First-principles data

Task: estimate the LDA result for NiAs-type ScTe [P63/mmc] (+1% uniaxial strain along [1-100]).
Answer: density of states within about 0.2 eV of the Fermi energy 0.789 states/eV per atom, strain energy per atom 0.557 meV/atom and σ_uniaxial (tensile > 0) 0.672 GPa

Q: What does HSE06 give for Cu2ZrP2 [P-3m1] (+4.5% uniaxial strain along [0001], other dimensions held)?
A: The density of states within about 0.2 eV of the Fermi energy is 0.101 states/eV per atom, the strain energy per atom is 20.74 meV/atom and the σ_uniaxial (tensile > 0) is 9.043 GPa.

Q: What does MS2 give for tetragonal Mo₂IrRh [P4/mmm]?
A: The density of states within about 0.2 eV of the Fermi energy is 0.518 states/eV per atom and the avg. Fermi velocity vF is 6.946 10⁵ m/s.

Task: estimate the vdW-DF-C09 result for MgNi [R-3m].
Answer: density of states within about 0.2 eV of the Fermi energy 0.754 states/eV per atom

Task: estimate the HSE06 result for CeIrPt [Imma].
Answer: density of states within about 0.2 eV of the Fermi energy 0.777 states/eV per atom

Q: What does r2SCAN give for trigonal AlZr [P3̄m1]?
A: The density of states within about 0.2 eV of the Fermi energy is 0.606 states/eV per atom, the avg. Fermi velocity vF is 4.885 10⁵ m/s, the unscreened plasma energy averaged over polarisation directions is 4.743 eV, the intraband plasma frequency ωp (E ∥ ab) is 5.541 eV, the intraband plasma energy for polarisation parallel to the c axis is 2.464 eV and the ⟨ρλ⟩ (orientational average) is 12.71 10⁻¹⁶ Ω m².

Q: What does PBEsol+SOC give for cubic TaZrMo₄ [F4̄3m] (in the HfZrMo₄ lattice)?
A: The density of states within about 0.2 eV of the Fermi energy is 0.694 states/eV per atom.

Q: What does PBEsol give for TaAu5 [C2/m] (at 6 GPa)?
A: The density of states within about 0.2 eV of the Fermi energy is 0.441 states/eV per atom.